## scandium monoselenide (P63/mmc, hexagonal)
r2SCAN results
basal-plane resistivity due to electron-phonon scattering at 300 K: 46.32 uOhm cm
c-axis electron-phonon resistivity at 300 K: 24.00 uOhm cm
electron-phonon mass enhancement parameter λ: 0.351
mean free path of electrons at 300 K: 5.037 nm

## InAl2N3 (I-4m2, tetragonal)
LDA results
theoretical electronic band gap: 1.77 eV

## HfPd2Al (Fm-3m, cubic), on the lattice of HfCu2Al
WC results
N(E) within ~0.2 eV of EF: 0.555 states/eV per atom
average band velocity magnitude at EF: 4.627 10⁵ m/s

## AlB2-type MgB2 (P6/mmm), -2.4% biaxial strain in the (11-20) plane
PET-OMat-S (machine-learned potential) results
ΔE vs. the undeformed cell: 14.85 meV/atom
direction-averaged in-plane stress σip (positive for tension): -10.38 GPa

## 1T-palladium ditelluride, +1.6% biaxial strain in the (0001) plane
SevenNet-0 (machine-learned potential) results
remark: without LO-TO splitting
highest phonon wavenumber at q = 0 (without LO–TO splitting): 117 cm⁻¹

## B2 ScMg (Pm-3m, cubic)
r2SCAN results
bulk modulus B0: 52 GPa

## zinc-blende AlP (F-43m), -4.5% biaxial strain in the (001) plane
GFN1-xTB (tight binding) results
ΔE vs. the undeformed cell: 31.12 meV/atom
direction-averaged in-plane stress σip (positive for tension): -5.457 GPa

## Ta2WCN2 (P3m1, trigonal)
PET-MAD-S 1.6 (machine-learned potential) results
V/N: 10.7 Å³ per atom